Simulation summary

O<sub>2</sub>* → 2 O* over diene-covered Ru(10-15) at a dmbd density of 1.2 nm⁻², 1.69 nm² cell, dmbd: 2,3-dimethylbutadiene | harmonic transition-state theory on r2SCAN+rVV10//rev-vdW-DF2 (remark: the same calculation in rev-vdW-DF2 missed its lab check on clean surfaces' barriers; an adsorbed state may be short-lived; it may split as it lands) | log10 k<sub>fwd</sub> (s⁻¹) at 200 °C: 12.7 | log10 k<sub>fwd</sub> (s⁻¹) at 300 °C: 12.8 | log10 k<sub>fwd</sub> (s⁻¹) at 400 °C: 12.8
the reaction CHCHCHCHCH* → CHCHCCHCH* + H* on Rh(100) | harmonic transition-state theory on optB88-vdW//rev-vdW-DF2 (remark: the same calculation in rev-vdW-DF2 missed its lab check on barriers) | log10 k<sub>fwd</sub> (s⁻¹) at 200 °C: 12.1 | log10 k<sub>fwd</sub> (s⁻¹) at 300 °C: 12.3 | log10 k<sub>fwd</sub> (s⁻¹) at 400 °C: 12.5 | log10 of the reverse rate constant in s⁻¹ at 300 °C, per site at unit coverages: 7.5
reaction IrCp(CO)2* + O* → Ir(cyclo[CCHCHCHCH])(CO)2* + OH* on Ir(111) precovered with 7.4 O per nm², 1.61 nm² surface supercell | harmonic transition-state theory on RPBE//rev-vdW-DF2 (remark: may be too fast, as any rise to the separated fragments isn't counted) | log10 of the forward reaction rate per site in s⁻¹ at unit coverages and 200 °C: -7.0 | log10 of the forward reaction rate per site in s⁻¹ at unit coverages and 300 °C: -3.5 | log10 of the forward reaction rate per site in s⁻¹ at unit coverages and 400 °C: -1.1
Si<sub>2</sub>H<sub>6</sub>* + F* → SiH<sub>3</sub>SiH<sub>2</sub>* + HF* on Mo(110) (7.1 F/nm² precoverage), 1.12 nm² surface supercell | harmonic transition-state theory on RPBE//rev-vdW-DF2 (remark: the layer rearranges into a higher form than its reference, and a lower one may exist; an adsorbate has partly split; an adsorbed state may be short-lived; it may split as it lands; the barrier may be far too high, as the path may not begin at the reactant's lowest pose) | log10 of the forward reaction rate per site in s⁻¹ at unit coverages and 200 °C: -12.6 | log10 of the forward reaction rate per site in s⁻¹ at unit coverages and 300 °C: -8.0 | log10 of the forward reaction rate per site in s⁻¹ at unit coverages and 400 °C: -4.8